HSE06 gives AgRuCl4 in P-1 a calculated energy gap of 1.51 eV.